Task: estimate the ωB97M-V/C-PCM//B3LYP-D4 result for the aqueous Si(OH)3-CH2CH2SiH3 + H3O⁺ acid hydrolysis reaction (Si–C cleavage, cluster model of SiC or SiCO) (3 further explicit waters, etchant at 1 mol/L, dissociative path) (remark: this method missed its lab check; the change with temperature is unreliable; probably too high, as the hydronium must stay beside the bond).
Answer: log10(k_Eyring/s⁻¹) per bond at 80 °C with 1 mol/L etchant -17.0 and log10(k_Eyring/s⁻¹) per bond at 160 °C with 1 mol/L etchant -13.1

Task: estimate the PBE0-D3(BJ)/SMD//B3LYP-D4 result for HF-induced Si–O bond scission in Si(OSiH3)(CH3)2–OSiH3 (low-k OSG cluster model) in water (3 further explicit waters, etchant at 1 mol/L, associative path) (remark: this method missed its lab check; the change with temperature is unreliable).
Answer: log10(k_Eyring/s⁻¹) per bond at 80 °C with 1 mol/L etchant -2.2

Q: What does ωB97M-V/C-PCM//B3LYP-D4 give for the aqueous oxidation of the Si-Ge bond of Si(GeH3)F2-GeH3 (a cluster model of SiGe) by H2O2 (3 further explicit waters, etchant at 1 mol/L, multistep oxidation) (remark: this method missed its lab check; the change with temperature is unreliable; ωB97M-V's barriers for Ge and SiGe are far above those from measured etch rates)?
A: The log10(k_Eyring/s⁻¹) per bond at 80 °C with 1 mol/L etchant is -1.5.

Q: What does LC-ωPBE-D3(BJ)/SMD//B3LYP-D4 give for the aqueous cleavage of the As-O bond of As(OH)2-OAs(OH)2 (a cluster model of the native oxide of a III-V compound of As) by H3PO4 (3 further explicit waters, etchant at 1 mol/L, direct path with no adduct) (remark: this method missed its lab check; the change with temperature is unreliable)?
A: The log10(k_Eyring/s⁻¹) per bond at 80 °C with 1 mol/L etchant is 1.8 and the log10(k_Eyring/s⁻¹) per bond at 160 °C with 1 mol/L etchant is 2.3.

Q: What does DLPNO-CCSD(T)/CBS//B3LYP-D4 plus ωB97M-V/SMD solvation give for the aqueous Al(OH)2(H2O)-OAl(OH)2(H2O) + HCl reaction (Al–O cleavage, Al2O3 cluster model) (3 further explicit waters, etchant at 1 mol/L, its parts already together, a path on which the metal first binds the new group) (remark: this method missed its lab check; the change with temperature is unreliable; the metal has fewer neighbors than in many solids, so may react far more easily than its film; the metal may hold too few waters; ωB97M-V's barriers on metals are below measured ones; forms with a further bridge, which can be much lower, were left out)?
A: The per-bond log10 TST rate (rate in s⁻¹) for 1 M preassociated etchant at T = 80 °C is 3.4.

Q: What does PBE0-D3(BJ)/SMD//B3LYP-D4 give for Si-N bond breaking in silicon nitride (modeled by the cluster Si(OH)3-NH2) by H2O with assistance from 1,2-ethanediamine in aqueous solution (3 further explicit waters, etchant at 1 mol/L, associative path) (remark: this method missed its lab check; the change with temperature is unreliable; ωB97M-V's Si-N barriers are far below those from measured etch rates)?
A: The log10(k_Eyring/s⁻¹) per bond at 80 °C with 1 mol/L etchant is 5.5.

Task: estimate the PBE0-D3(BJ)/SMD//B3LYP-D4 result for HF-induced Si–C bond scission in Si(OSiH3)2(OH)–CH3 (low-k OSG cluster model) in water (3 further explicit waters, etchant at 1 mol/L, associative path) (remark: this method missed its lab check; the change with temperature is unreliable).
Answer: log10(k_Eyring/s⁻¹) per bond at 80 °C with 1 mol/L etchant -13.9

Q: What does ωB97M-V/C-PCM//B3LYP-D4 give for HF2⁻-induced splitting of the Zr–N bond in the oxidized zirconium nitride surface model Zr(OH)3-NHZr(OH)3 under aqueous conditions (3 further explicit waters, etchant at 1 mol/L, a path on which the metal first binds the new group) (remark: this method missed its lab check; the change with temperature is unreliable; rough, as its top isn't a saddle; the metal has fewer neighbors than in many solids, so may react far more easily than its film; the metal may hold too few waters; ωB97M-V's barriers on metals are below measured ones; forms with a further bridge, which can be much lower, were left out)?
A: The log10(k_Eyring/s⁻¹) per bond at 80 °C with 1 mol/L etchant is -0.4.

Q: What does LC-ωPBE-D3(BJ)/SMD//B3LYP-D4 give for neutral aqueous hydrolysis of Ga(OH)2(H2O)–AsH2 (a cluster mimicking GaAs) at the Ga–As bond (4 further explicit waters, in pure water, hydrolysis) (remark: this method missed its lab check; the change with temperature is unreliable; the metal has fewer neighbors than in many solids, so may react far more easily than its film; the metal may hold too few waters; ωB97M-V's barriers on metals are below measured ones)?
A: The log₁₀(k_TST/s⁻¹) per bond (pure H₂O, 80 °C) is 2.3 and the log₁₀(k_TST/s⁻¹) per bond (pure H₂O, 160 °C) is 2.2.

Task: estimate the LC-ωPBE-D3(BJ)/SMD//B3LYP-D4 result for the hydrolysis of Si(NHSiH3)(OSiH3)(OH)-OSiH3 (a SiON cluster model) at the Si-O bond by liquid water (3 further explicit waters, in pure water, associative path) (remark: this method missed its lab check; the change with temperature is unreliable).
Answer: log₁₀(k_TST/s⁻¹) per bond (pure H₂O, 80 °C) -0.8 and log₁₀(k_TST/s⁻¹) per bond (pure H₂O, 160 °C) -0.2

Q: What does ωB97M-V/C-PCM//B3LYP-D4 give for H3O⁺-assisted Ge–O bond scission of GeH3-OH by aqueous HF (3 further explicit waters, etchant at 1 mol/L, its parts already together, associative path) (remark: this method missed its lab check; the change with temperature is unreliable; rough, as its top isn't a saddle)?
A: The per-bond log10 TST rate (rate in s⁻¹) for 1 M preassociated etchant at T = 80 °C is 8.6.

Q: What does r2SCAN-D4/SMD//B3LYP-D4 give for Ge–O scission in GeH3-OH by HF(aq) (3 further explicit waters, etchant at 1 mol/L, associative path) (remark: this method missed its lab check; the change with temperature is unreliable)?
A: The log10(k_Eyring/s⁻¹) per bond at 80 °C with 1 mol/L etchant is 3.6.

Task: estimate the LC-ωPBE-D3(BJ)/SMD//B3LYP-D4 result for the aqueous Al(OH)2(H2O)-OAl(OH)2(H2O) + HBr reaction (Al–O cleavage, Al2O3 cluster model) (3 further explicit waters, etchant at 1 mol/L, its parts already together, direct path with no adduct) (remark: this method missed its lab check; the change with temperature is unreliable; the metal has fewer neighbors than in many solids, so may react far more easily than its film; the metal may hold too few waters; ωB97M-V's barriers on metals are below measured ones; forms with a further bridge, which can be much lower, were left out).
Answer: per-bond log10 TST rate (rate in s⁻¹) for 1 M preassociated etchant at T = 80 °C 5.7

Q: What does r2SCAN-D4/SMD//B3LYP-D4 give for the aqueous cleavage of the Si-N bond of SiCl(OH)2-NHSiH3 (a cluster model of nitride with leftover Cl) by acid hydrolysis with H3O⁺ (3 further explicit waters, etchant at 1 mol/L, associative path) (remark: this method missed its lab check; the change with temperature is unreliable; ωB97M-V's Si-N barriers are far below those from measured etch rates)?
A: The log10(k_Eyring/s⁻¹) per bond at 80 °C with 1 mol/L etchant is 2.9 and the log10(k_Eyring/s⁻¹) per bond at 160 °C with 1 mol/L etchant is 2.9.

Q: What does LC-ωPBE-D3(BJ)/SMD//B3LYP-D4 give for H2PO4⁻-promoted hydrolytic scission of the Si–N bond of the Si3N4 model cluster Si(NH2)3-NHSiH3 in water (3 further explicit waters, etchant at 1 mol/L, associative path) (remark: this method missed its lab check; the change with temperature is unreliable; another path, with a much lower barrier, may be taken instead; ωB97M-V's Si-N barriers are far below those from measured etch rates)?
A: The log10(k_Eyring/s⁻¹) per bond at 80 °C with 1 mol/L etchant is 7.2 and the log10(k_Eyring/s⁻¹) per bond at 160 °C with 1 mol/L etchant is 6.5.

Task: estimate the LC-ωPBE-D3(BJ)/SMD//B3LYP-D4 result for neutral aqueous hydrolysis of SiF3–OSi(OSiH3)3 (a cluster mimicking SiO2) at the Si–O bond (3 further explicit waters, in pure water, associative path) (remark: this method missed its lab check; the change with temperature is unreliable).
Answer: log₁₀(k_TST/s⁻¹) per bond (pure H₂O, 80 °C) 6.6 and log₁₀(k_TST/s⁻¹) per bond (pure H₂O, 160 °C) 6.0

Q: What does r2SCAN-D4/SMD//B3LYP-D4 give for water-induced rupture of the Ge–Ge bond in the model SiGe cluster GeH(SiH3)2-GeH3 in aqueous medium (3 further explicit waters, in pure water, direct path with no adduct) (remark: this method missed its lab check; the change with temperature is unreliable; ωB97M-V's barriers for Ge and SiGe are far above those from measured etch rates)?
A: The log₁₀(k_TST/s⁻¹) per bond (pure H₂O, 80 °C) is -15.2 and the log₁₀(k_TST/s⁻¹) per bond (pure H₂O, 160 °C) is -11.4.

Task: estimate the ωB97M-V/C-PCM//B3LYP-D4 result for the aqueous Si(NH2)3-N(CH3)2 + HF reaction (Si–N cleavage, SiCN cluster model) (3 further explicit waters, etchant at 1 mol/L, associative path) (remark: this method missed its lab check; the change with temperature is unreliable; ωB97M-V's Si-N barriers are far below those from measured etch rates).
Answer: log10(k_Eyring/s⁻¹) per bond at 80 °C with 1 mol/L etchant 9.4

Task: estimate the LC-ωPBE-D3(BJ)/SMD//B3LYP-D4 result for H3O⁺-promoted acid hydrolysis of the Si-F bond of the halogen-etched Si model cluster SiH(SiH3)2-F in water (3 further explicit waters, etchant at 1 mol/L, associative path) (remark: this method missed its lab check; the change with temperature is unreliable; probably too high, as the hydronium must stay beside the bond).
Answer: log10(k_Eyring/s⁻¹) per bond at 80 °C with 1 mol/L etchant -1.5 and log10(k_Eyring/s⁻¹) per bond at 160 °C with 1 mol/L etchant -0.7

Task: estimate the r2SCAN-D4/SMD//B3LYP-D4 result for silicon–chlorine bond hydrolysis in Si(OH)3-Cl by liquid water (3 further explicit waters, in pure water, associative path) (remark: this method missed its lab check; the change with temperature is unreliable).
Answer: log₁₀(k_TST/s⁻¹) per bond (pure H₂O, 80 °C) 5.9 and log₁₀(k_TST/s⁻¹) per bond (pure H₂O, 160 °C) 5.6

Task: estimate the LC-ωPBE-D3(BJ)/SMD//B3LYP-D4 result for the aqueous cleavage of the Si-O bond of Si(OH)3-OSi(OH)3 (a cluster model of SiO2) by OH⁻ with N(CH3)4⁺ (3 further explicit waters, etchant at 1 mol/L, its parts already together, associative path) (remark: this method missed its lab check; the change with temperature is unreliable).
Answer: per-bond log10 TST rate (rate in s⁻¹) for 1 M preassociated etchant at T = 80 °C 4.4

Task: estimate the LC-ωPBE-D3(BJ)/SMD//B3LYP-D4 result for the aqueous cleavage of the Si-N bond of Si(OSiH3)(NH2)2-NHSiH3 (a cluster model of silicon oxynitride) by F⁻ (3 further explicit waters, etchant at 1 mol/L, associative path) (remark: this method missed its lab check; the change with temperature is unreliable; ωB97M-V's Si-N barriers are far below those from measured etch rates).
Answer: log10(k_Eyring/s⁻¹) per bond at 80 °C with 1 mol/L etchant -1.5

Task: estimate the ωB97M-V/C-PCM//B3LYP-D4 result for Hf–O bond cleavage by F⁻ in the hafnium silicate cluster model HfF3-OSi(OH)3 in aqueous solution (3 further explicit waters, etchant at 1 mol/L, a path on which the metal first binds the new group) (remark: this method missed its lab check; the change with temperature is unreliable; rough, as its top isn't a saddle; the metal has fewer neighbors than in many solids, so may react far more easily than its film; the metal may hold too few waters; ωB97M-V's barriers on metals are below measured ones; forms with a further bridge, which can be much lower, were left out).
Answer: log10(k_Eyring/s⁻¹) per bond at 80 °C with 1 mol/L etchant 0.9

Q: What does DLPNO-CCSD(T)/CBS//B3LYP-D4 plus ωB97M-V/SMD solvation give for the aqueous cleavage of the Si-C bond of Si(OH)3-CH=CH2 (a cluster model of a low-k film, as made or after a plasma) by water (3 further explicit waters, in pure water, direct path with no adduct) (remark: this method missed its lab check; the change with temperature is unreliable; a lower path may exist)?
A: The log₁₀(k_TST/s⁻¹) per bond (pure H₂O, 80 °C) is -15.0 and the log₁₀(k_TST/s⁻¹) per bond (pure H₂O, 160 °C) is -11.5.